Computed values

* Cr1 Nb3 O12 Sr4 (No. 229): r2SCAN+U Cr local moment 2.30 μB, Nb local moment -0.28 μB
* dittmarite-type KMnPO4·H2O: r2SCAN+U conduction-band density-of-states effective mass 0.48 m_e, effective density of states for electrons at room temperature 8.3e+18 per cm³, energy separation to the next conduction band of the same spin 1.02 eV, effective hole mass 14 m_e, DOS effective mass m*_DOS (holes) 15 m_e, valence-band effective DOS at room temperature 1.4e+21 per cm³
* Ru3Rh2Pt (C2/m): r²SCAN color coordinate L* 91, CIE a* 0.00, b* (CIELAB color) 2, metric chroma C*_ab 2
* Sr3Ce2ZrN6 (C2/m): HSE calculated band gap 1.87 eV
* Ca2 Ge1 Pt2 (No. 15): r²SCAN atomic volume 21.0 Å^3/atom
* B4 Rh5 Sr2 (No. 69): r²SCAN (remark: metallic, and in good metals electrons carry most of the heat) κ_e (Wiedemann–Franz, 300 K) 16 W/m·K, K/G 1.86, compressional wave velocity 5.97 km s⁻¹, transverse sound velocity 3.34 km s⁻¹, Debye-averaged speed of sound 3.72 km s⁻¹, characteristic Debye temperature Θ 457 K, minimum lattice thermal conductivity 1.2 W/m·K
* Ga1 Sc1 Ti1 (No. 129): r²SCAN normalized volume derivative of the magnetic moment, (V/M)(dM/dV) 0.72, inverse volume compressibility 90.2 GPa
* In1 La3 S6 (No. 18): r2SCAN shifted to the HSE06 gap RI at 589 nm (along a) 2.79, refractive index n_b at 589 nm 2.87, real part of the refractive index for E ∥ c at 589 nm 2.79
* C1 Co1 Ru2 Y1 (No. 123): r²SCAN calculated band gap 0.00 eV
* Cr3 K1 Se3 (No. 176): r²SCAN first-neighbor distance r(Cr–Se) 2.55 Å, first-neighbor distance r(K–Se) 3.52 Å
* Ag1 Cu1 Pd4 (No. 123): r²SCAN ħω_p 5.70 eV, rms electron group velocity at E_F 4.52 ×10⁵ m/s, λ × ρ_0 8.71 ×10⁻¹⁶ Ω m², ω_p,min 4.85 eV, maximum plasma frequency 6.08 eV, figure of merit ρλ along the optimal transport axis 7.44 ×10⁻¹⁶ Ω m²
* BaPtTe (P63/mmc): HSE calculated band gap 0.00 eV
* Am1 Li1 O2 (No. 62): r²SCAN 6d-projected electron count per Am site in the occupied bands 1.2, Am 6d-band center vs. E_F (occupied states) -4.73 eV, 5f-projected electron count per Am site in the occupied bands 6.3, Am 5f-band center vs. E_F (occupied states) -1.07 eV, 2p-projected electron count per O site in the occupied bands 4.9, O 2p-band center vs. E_F (occupied states) -4.25 eV
* F8 K1 Np1 Rb2 (No. 119): r²SCAN ΔE to next VB (same spin) 0.00 eV, splitting between the highest spin-up and highest spin-down valence states 1.67 eV
* ordered KZnSb0.5As0.5 (No. 187): r2SCAN+rVV10 E_hull 28 meV atom⁻¹, E_coh 2.36 eV/atom, calculated density 3.99 g cm⁻³, E_form (SOC) -0.518 eV/atom
* Fe2 Pt2 Rh3 (No. 65): r²SCAN mean imaginary dielectric constant ε₂ due to interband transitions at wavelengths of 800 to 2500 nm 82
* Au2 Pt1 Y1 (No. 139): r²SCAN color coordinate L* 77, CIE a* 2, b* (CIELAB color) 3, metric chroma C*_ab 4
* In1 La1 Mn1 Se3 (No. 63): r2SCAN+rVV10 average Bader volume of La 22.0 Å^3, average Bader volume of Mn 14.2 Å^3, average Bader volume of In 30.1 Å^3, average Bader volume of Se 35.6 Å^3
* C6H3Br3N2 (Pca21): r2SCAN+rVV10 formation energy per atom 0.27 eV/atom
* ordered IrSn0.5Si0.5 (No. 59): r²SCAN ħω_p 5.37 eV, rms electron group velocity at E_F 8.61 ×10⁵ m/s, λ × ρ_0 15.6 ×10⁻¹⁶ Ω m², ω_p,min 4.13 eV, maximum plasma frequency 6.10 eV, figure of merit ρλ along the optimal transport axis 12.5 ×10⁻¹⁶ Ω m²
* SrTaO3 (P4/mbm): r²SCAN electric field gradient (EFG) V_zz at strontium nuclei 3.65 ×10²¹ V/m², EFG asymmetry parameter η at the Sr site 0.17, abs(C_Q) for Sr 26.9 MHz, position of the highest-frequency peak in the strontium NQR spectrum 4.47 MHz
* Br2 Ge1 La2 (No. 164): r2SCAN+rVV10 energy offset between the first and second valence bands 0.00 eV
* ordered Hf2Se2.5S0.5 (No. 12): r²SCAN formation energy per atom -1.46 eV/atom
* Ir2 Ru1 Zr1 (No. 123): r²SCAN first-neighbor distance r(Ru–Ir) 2.79 Å, first-neighbor distance r(Zr–Ir) 2.79 Å